[r2SCAN, with HSE06's ε∞] Ba8Ta14WTcO48 (space group P312): εs = 15.4
[r2SCAN] NdPtSb (space group F-43m), (110) surface: surface energy = 1.12 J/m²